Computed values

LiCuO2 [C2/m] (temperature: 300) was studied in Boltzmann equation in PET-OMAD (on a structure that the potential relaxed and DFT didn't), where its phonon mean free path at 50% cumulative lattice thermal conductivity at 300 K (BTE, machine-learning potential) equals 13.7 nm.
LiVN2 [P4/nmm] (temperature: 300) was studied in Boltzmann equation in PET-OMat (on a structure that the potential relaxed and DFT didn't), where its phonon mean free path at 50% cumulative lattice thermal conductivity at 300 K (BTE, machine-learning potential) equals 17.9 nm.
Within Boltzmann equation in PET-MAD (on a structure that the potential relaxed and DFT didn't), SrSiP2O8 [P-3] (temperature: 300) is found to have a phonon mean free path at 50% cumulative lattice thermal conductivity at 300 K (BTE, machine-learning potential) of 3.4 nm.
LuTaN2 [R3m] (temperature: 300) was studied in Boltzmann equation in PET-MAD (on a structure that the potential relaxed and DFT didn't), where its phonon mean free path at 50% cumulative lattice thermal conductivity at 300 K (BTE, machine-learning potential) equals 136.0 nm.
Within Boltzmann equation in PET-OMat (on a structure that the potential relaxed and DFT didn't), LaZnAsO [R-3m] (temperature: 300) is found to have a phonon mean free path at 50% cumulative lattice thermal conductivity at 300 K (BTE, machine-learning potential) of 48.2 nm.
ZrNCl [Pmmn] (temperature: 300) was studied in Boltzmann equation in PET-MAD, on a structure that the potential relaxed and DFT didn't, where its phonon mean free path at 50% cumulative lattice thermal conductivity at 300 K (BTE, machine-learning potential) equals 13.9 nm.
cristobalite-type BPO4 [I-4] (temperature: 300) was studied in Boltzmann equation in PET-MAD (on a structure that the potential relaxed and DFT didn't), where its phonon mean free path at 50% cumulative lattice thermal conductivity at 300 K (BTE, machine-learning potential) equals 43.7 nm.
BaB2O3F2 [P31m] (temperature: 300) was studied in Boltzmann equation in PET-OMat (on a structure that the potential relaxed and DFT didn't), where its phonon mean free path at 50% cumulative lattice thermal conductivity at 300 K (BTE, machine-learning potential) equals 9.7 nm.